We ran r2SCAN with HSE06 band edges on a Ca interstitial (Ca_i) in CaTa2O(P4O13)(P2O7) (C2/m) (remark: further charges may be stable) and found that its (+2/+1) double donor level above the valence band is 3.57 eV and its (+2/+1) double donor level below the conduction band is 1.25 eV. When a vacant Cs site (Va_Cs) in Cs3Tb2DyS6 (C2/m) (Wyckoff position 4g (0, 0.33, 0)) is calculated with r2SCAN+rVV10 with HSE06 band edges (remark: further charges may be stable; 4f levels left out), the (0/−1) acceptor level above the valence band is 0.35 eV and the (0/−1) acceptor level below the conduction band is 2.64 eV. We ran PBE0 on the La-Y pair (La_Zr–Y_Hf) in HfZrO4 (HZO) (Pc) (chemically ordered alloy) (remark: the host may rearrange around La_Zr–Y_Hf(+1)) and found that its (+1/0) donor level above the valence band is 1.03 eV. When P vacancy in 2-MnP4 (P-1) (site 2i at 0.3 0.65 0.42) is calculated with r2SCAN with HSE06 band edges (remark: further charges may be stable), the (0/−2) transition level above the valence band is 1.00 eV, the (0/−2) transition level below the conduction band is 0.53 eV, the (−2/−3) triple acceptor level above the valence band is 1.43 eV and the (−2/−3) triple acceptor level below the conduction band is 0.10 eV. We ran r2SCAN+rVV10 with HSE06 band edges on an O interstitial (O_i) in anti-Ruddlesden-Popper Ca4Sb2O (I4/mmm) (remark: further charges may be stable) and found that its (0/−2) transition level above the valence band is 0.80 eV and its (0/−2) transition level below the conduction band is 0.74 eV. We ran r²SCAN on the vacancy-H pair (Va_Si–H_i) in α-quartz silicon dioxide (P3221) (remark: v_Si–H_i(-3) may not be converged) and found that its (−2/−3) triple acceptor level above the valence band is 3.69 eV. When F replacing Te (F_Te) in CuAlTeSe (Cc) is calculated with HSE06, the (+1/−1) transition level above the valence band is 1.38 eV and the (+1/−1) transition level below the conduction band is 0.78 eV. We ran HSE06 on a vacant Ag site (Va_Ag) in AgCuZnSiTe4 (I-4) and found that its (0/−1) acceptor level above the valence band is 0.04 eV and its (0/−1) acceptor level below the conduction band is 0.94 eV. We ran r2SCAN with HSE06 band edges on a vacant O site (Va_O) in monoclinic Ba2BiTaO6 (8j site at (0.03, 0.27, 0.31)) (remark: further charges may be stable; The perfect crystal gains by a distortion that a defect or a carrier set off in another calculation, so it is probably unstable at 0 K, and these numbers are for the undistorted form) and found that its (+2/0) transition level above the valence band is 2.16 eV and its (+2/0) transition level below the conduction band is 1.37 eV. We ran HSE06 on N replacing O (N_O) in La2O2(O2) (C2/m) (lattice site 4i, frac. coords [0.43, 0, 0.57]) and found that its (+1/0) donor level above the valence band is 2.02 eV, its (+1/0) donor level below the conduction band is 3.26 eV, its (0/−1) acceptor level above the valence band is 2.84 eV and its (0/−1) acceptor level below the conduction band is 2.44 eV. When C at an interstitial site (C_i) in beta-gallia is calculated with HSE06 (remark: further charges may be stable), the (+4/+2) transition level above the valence band is 2.20 eV, the (+4/+2) transition level below the conduction band is 2.01 eV, the (+2/0) transition level above the valence band is 3.38 eV and the (+2/0) transition level below the conduction band is 0.83 eV. When S replacing P (S_P) in Ag3P11 (Cm) (on the 2a site, fractional coordinates 0.81, 0, 0.04) is calculated with HSE06 (remark: further charges may be stable), the (+1/−1) transition level above the valence band is 1.03 eV and the (+1/−1) transition level below the conduction band is 0.41 eV. We ran r2SCAN+rVV10 with HSE06 band edges on a vacant Se site (Va_Se) in Mg2HgZnSe4 (I-42m) (remark: further charges may be stable) and found that its (+2/0) transition level above the valence band is 0.92 eV and its (+2/0) transition level below the conduction band is 1.22 eV. When a vacant N site (Va_N) in Sr2(CN2)Cl2 (C2/m) is calculated with r2SCAN with HSE06 band edges, the (+1/0) donor level above the valence band is 4.09 eV, the (+1/0) donor level below the conduction band is 1.37 eV, the (0/−1) acceptor level above the valence band is 4.74 eV, the (0/−1) acceptor level below the conduction band is 0.72 eV, the (−1/−2) double acceptor level above the valence band is 5.36 eV and the (−1/−2) double acceptor level below the conduction band is 0.10 eV. When Cl replacing O (Cl_O) in triclinic silver dimolybdate (lattice site 2i, frac. coords [0.17, 0.05, 0.67]) is calculated with r2SCAN with HSE06 band edges, the (+1/0) donor level above the valence band is 2.19 eV and the (+1/0) donor level below the conduction band is 0.89 eV. When a vacant O site (Va_O) in NaVO2F2 (P21) (on the 2a site, fractional coordinates 0.22, 0.04, 0.56) is calculated with r2SCAN with HSE06 band edges (remark: further charges may be stable), the (+2/+1) double donor level above the valence band is 2.44 eV and the (+2/+1) double donor level below the conduction band is 1.42 eV. We ran HSE06 on a vacant Y site (Va_Y) in LaYZn2As2O2 (P4mm) and found that its (0/−1) acceptor level above the valence band is 0.01 eV, its (0/−1) acceptor level below the conduction band is 1.56 eV, its (−1/−2) double acceptor level above the valence band is 0.06 eV, its (−1/−2) double acceptor level below the conduction band is 1.51 eV, its (−2/−3) triple acceptor level above the valence band is 0.13 eV and its (−2/−3) triple acceptor level below the conduction band is 1.44 eV. We ran r2SCAN with HSE06 band edges on an O interstitial (O_i) in Y3BiO7 (P-1) and found that its (+2/0) transition level above the valence band is 0.72 eV, its (+2/0) transition level below the conduction band is 2.33 eV, its (0/−2) transition level above the valence band is 1.82 eV and its (0/−2) transition level below the conduction band is 1.23 eV. When S replacing Cl (S_Cl) in ErBi2O4Cl (P4/mmm) is calculated with HSE06 (remark: 4f levels left out), the (0/−1) acceptor level above the valence band is 1.05 eV and the (0/−1) acceptor level below the conduction band is 1.40 eV. We ran HSE06 on Li replacing Ca (Li_Ca) in K2NiF4-type calcium orthogermanate (remark: further charges may be stable) and found that its (+1/−1) transition level above the valence band is 0.68 eV and its (+1/−1) transition level below the conduction band is 4.40 eV. We ran HSE06 on a Sc-on-Ge antisite (Sc_Ge) in Sc2GeTe4 (C2/m) and found that its (+1/0) donor level above the valence band is 0.80 eV and its (+1/0) donor level below the conduction band is 0.00 eV. When a vacant N site (Va_N) in phenacite-type germanium(IV) nitride (Wyck. 6h, x/a = 0.33, y/b = 0.3, z/c = 0.25) is calculated with r2SCAN with HSE06 band edges, the (+1/0) donor level above the valence band is 2.33 eV, the (+1/0) donor level below the conduction band is 1.37 eV, the (0/−1) acceptor level above the valence band is 2.38 eV, the (0/−1) acceptor level below the conduction band is 1.32 eV, the (−1/−2) double acceptor level above the valence band is 3.53 eV and the (−1/−2) double acceptor level below the conduction band is 0.17 eV. We ran HSE06 on a vacant Ca site (Va_Ca) in orthorhombic dicalcium silicide (Pnma) (Wyckoff site 4c, atomic coordinates 0.02, 0.25, 0.18) and found that its (0/−1) acceptor level above the valence band is 0.01 eV, its (0/−1) acceptor level below the conduction band is 0.70 eV, its (−1/−2) double acceptor level above the valence band is 0.04 eV and its (−1/−2) double acceptor level below the conduction band is 0.67 eV. We ran DD-RSH-CAM on Al replacing Si (Al_Si) in moskvinite KNa2YSi6O15 (16j site at (0.17, 0.15, 0.47)) and found that its (0/−1) acceptor level above the valence band is 3.87 eV and its (0/−1) acceptor level below the conduction band is 5.72 eV.